Calculated properties

formula  space group  theory  volume [Å³ per atom]
In2Pd  I4/mcm  r2SCAN  20.5
ordered Sn0.5Si0.5O2  Cmmm  r2SCAN  9.9